Calculations on Sr5Pt2Au in No. 140 with r²SCAN yield a reflectance (450 nm) of 44 %, a reflectance (550 nm) of 52 %, a reflectance (633 nm) of 58 % and a reflectance (650 nm) of 59 %.